Calculated properties

r²SCAN+rVV10 run on (HF)(NF3) [P21] finished: volume per atom = 11.8 Å3/atom